First-principles data

r2SCAN meta-GGA predicts that neutral interstitial H in Rh<sub>3</sub>Ge<sub>2</sub> (#164) (30-atom cell) has a largest host-atom relaxation distance of 0.092 Å.

r2SCAN meta-GGA predicts that neutral interstitial O in AgPdSr<sub>2</sub> (#11) (32-atom cell) has a largest host-atom relaxation distance of 0.285 Å.

r2SCAN meta-GGA predicts that neutral interstitial H in Ag<sub>3</sub>Au<sub>12</sub>Pd (#123) (32-atom cell) has a largest host-atom relaxation distance of 0.070 Å.

r2SCAN meta-GGA predicts that a neutral native Hg interstitial in Zn<sub>5</sub>Hg<sub>3</sub>S<sub>4</sub>Te<sub>4</sub> (#6) (32-atom cell) has a largest host-atom relaxation distance of 2.197 Å.

DFT (PBEsol) gives a neutral Cu interstitial in NdSeF (P4/nmm) (24-atom cell) a largest host-atom relaxation distance of 0.089 Å.

r2SCAN+D3(BJ) predicts that neutral interstitial Cu in ZnSn<sub>3</sub>Cd<sub>2</sub>O<sub>6</sub> (#8) (24-atom cell) has a largest host-atom relaxation distance of 0.618 Å.

DFT (PBEsol) gives neutral interstitial He in Au<sub>2</sub>Pd<sub>9</sub>Cr (#123) (24-atom cell) (remark: not the ground state) a largest host-atom relaxation distance of 0.157 Å.

r2SCAN meta-GGA predicts that a neutral Li interstitial in GeSi3 (P31m) (72-atom cell) has a largest host-atom relaxation distance of 0.062 Å.

DFT (PBEsol) predicts that a neutral Al-site vacancy (site 3 of 3) in Al<sub>5</sub>Fe<sub>3</sub> (#123) (32-atom cell) has a largest host-atom relaxation distance of 0.298 Å.

r2SCAN meta-GGA predicts that a neutral In-site vacancy (site 6 of 6) in Al<sub>2</sub>In<sub>6</sub>N<sub>5</sub>P<sub>3</sub> (#8) (32-atom cell) has a largest host-atom relaxation distance of 0.362 Å.

r2SCAN meta-GGA predicts that neutral interstitial O in GaMnSi (#139) (30-atom cell) has a largest host-atom relaxation distance of 0.433 Å.

r2SCAN+rVV10 predicts that a neutral native Br interstitial in tin(II) bromide (SnBr<sub>2</sub>) (#176) (36-atom cell) has a largest host-atom relaxation distance of 0.304 Å.

r2SCAN+D3(BJ) predicts that a neutral native I interstitial in iodine (I) (#63) (32-atom cell) has a largest host-atom relaxation distance of 1.831 Å.

r2SCAN meta-GGA gives neutral interstitial N in Nb<sub>2</sub>Ge (#140) (24-atom cell) a largest host-atom relaxation distance of 0.099 Å.

DFT (PBEsol) gives a neutral native O interstitial in TlRuTeO<sub>6</sub> (#149) (27-atom cell) a largest host-atom relaxation distance of 0.887 Å.

r2SCAN meta-GGA predicts that a neutral V interstitial in VW4O12 (I4/mmm) (34-atom cell) has a largest host-atom relaxation distance of 0.384 Å.

r2SCAN meta-GGA gives a neutral H interstitial in SrMg2Rh2 (I4/mmm) (25-atom cell) a largest host-atom relaxation distance of 0.099 Å.

r2SCAN meta-GGA predicts that a neutral native Al interstitial in AlGa<sub>6</sub>YN<sub>8</sub> (#111) (32-atom cell) has a largest host-atom relaxation distance of 0.936 Å.

r2SCAN meta-GGA predicts that a neutral native N interstitial in Nb<sub>3</sub>ZrMg<sub>4</sub>N<sub>8</sub> (#166) (32-atom cell) has a largest host-atom relaxation distance of 0.885 Å.

r2SCAN meta-GGA gives neutral interstitial H in AlIn<sub>2</sub>Sc<sub>2</sub>N<sub>5</sub> (#166) (40-atom cell) a largest host-atom relaxation distance of 0.222 Å.

r2SCAN meta-GGA predicts that a neutral native O interstitial in BiOsBaO<sub>6</sub> (#149) (27-atom cell) has a largest host-atom relaxation distance of 0.706 Å.

r2SCAN meta-GGA gives neutral Zr on the Co site in Co<sub>6</sub>Zr<sub>2</sub>B (#225) (36-atom cell) a largest host-atom relaxation distance of 0.228 Å.

r2SCAN meta-GGA predicts that a neutral B interstitial in Ta4CuTe4Se4 (I-4m2) (26-atom cell) has a largest host-atom relaxation distance of 2.217 Å.

r2SCAN meta-GGA gives a neutral native Zr interstitial in dizirconium carbide (Zr<sub>2</sub>C) (#164) (27-atom cell) a largest host-atom relaxation distance of 0.202 Å.